DFT results

We ran r2SCAN+rVV10 on polar Pca2₁ ZrO2 with cation-site fractions of 12.5% Ga and 12.5% Ta (0 GPa, Zr24Ga4Ta4O64 quasirandom supercell, single configuration) and found that its mean Born effective charge of Ga is 3.60 e, its mean Born effective charge of Zr is 5.37 e, its mean Born effective charge of Ta is 6.24 e and its mean Born effective charge of O is -2.63 e.

We ran r2SCAN+rVV10 on wurtzite AlN alloyed with Ga at 83.3% of the cation sites (0 GPa, Ga40Al8N48 quasirandom supercell, single configuration) and found that its mean Born effective charge of Ga (perpendicular to c) is 2.62 e, its mean Born effective charge of Ga (along c) is 2.75 e, its mean Born effective charge of Al (perpendicular to c) is 2.59 e, its mean Born effective charge of Al (along c) is 2.72 e, its mean Born effective charge of N (perpendicular to c) is -2.61 e and its mean Born effective charge of N (along c) is -2.74 e.